formula & case & theory & remark & result \\
\hline
polar o-HfO2 co-doped on the cation sublattice with Y (6.25%) and V (6.25%) & no applied stress, random alloy modelled by one Hf28Y2V2O64 SQS, single-domain, axis convention: 1 the longest axis, 3 parallel to P on the fluorite-referenced branch & HSE06 & not checked against measurements; functionals disagree widely & piezoelectric constant d33 -2.2 pm/V; piezoelectric constant d33,f of a clamped film (along c) -4.98 pm/V \\
adsorbed H2 on Al-terminated Al3Ta(110) carrying 6.5 pre-adsorbed I per nm² & slab cell with a surface area of 1.4 nm² & r2SCAN+rVV10//rev-vdW-DF2 & the same calculation in rev-vdW-DF2 missed its lab check on clean surfaces; the layer has a lower arrangement that the search missed & adsorption energy (negative if bound) -0.05 eV; change in adsorption energy from the clean surface (positive if weaker) 0.01 eV \\
Al(N(CH3)2)2Cp adsorbed on Al/Ru-terminated RuAl(110) & - & rev-vdW-DF2 & an adsorbate's ring lies on the surface, and has nearly left its metal & Al-C bond length within the adsorbate 2.05 Å; longest C-C bond length within the adsorbate 1.53 Å \\
amorphous mixed oxide of indium, gallium and zinc in the atomic proportions 1:3:2 & Ga atom (neighbours O at 1.83, 1.89 and 1.93 Å; H at 1.55 Å; nearest metal Ga at 3.11 Å; 1.55 Å from the defect) at an O vacancy with one H 3.8 Å away (charge -1; as H on metal; the missing O was bonded to 3 Ga; the metals nearest to the vacant site are Ga at 1.4 Å, In at 2.1 Å, Zn at 2.4 Å, Ga at 3.3 Å and Ga at 3.4 Å) & LAK ΔSCF on r2SCAN geometries & not checked against measurements; a learned potential made the glass; metals trap two of the electrons, and in HSE06 such forms are almost never as stable as charge +1; without the cell's charged background, about 0.2 eV higher per unit of positive charge & core-level Ga 2p binding-energy shift (relative to its element's mean in the defect-free film) -0.25 eV \\